Simulation summary

| Formula | Case | Theory | Remark | Result |
|---|---|---|---|---|
| (32-54) twin boundary in hcp Ru | - | DFT (PBEsol) | not checked against measurements | W_sep 5.15 J m-2 |
| the Σ25 (534)[11-2] symmetric tilt grain boundary in bcc Ta | - | RPBE | not checked against measurements | W_sep 3.89 J m-2 |
| Σ53 (950)[001] symmetric tilt grain boundary in bcc W | - | r2SCAN meta-GGA | not checked against measurements | W_sep 5.03 J m-2 |
| fcc Rh(001) junction with an C areal density of 6.9 × 10¹⁸ m⁻² between the two Rh leads | layers listed bottom to top, close-packed directions aligned | r2SCAN meta-GGA | this method missed its lab check; an idealized interface; it has moments that may be an artifact | lowest work of separation over all cuts 3.75 J m-2 |